neutral aqueous hydrolysis of SiF$_{3}$–OSi(OH)$_{3}$ (a cluster mimicking SiO$_{2}$) at the Si–O bond, 1 further explicit water, in pure water, associative path by ωB97M-V/SMD//B3LYP-D4 (remark: this method missed its lab check; the vibrations don't confirm a saddle) => Gibbs energy ΔG of transition state 3 (hydrogen transfer step) with respect to infinitely separated reactants at 25 °C 49.4 kJ mol⁻¹
α-quartz SiO2 [P3221], S on O's site next to Sn on Si's site, charge +1, spin 1/2, about C1 symmetry by DD-PBE0 on HSE06 geometries => summed spin population Σρ(O) 0.12 electrons, summed spin population Σρ(S) 0.88 electrons, summed spin population Σρ(Si) 0.00 electrons, summed spin population Σρ(Sn) -0.01 electrons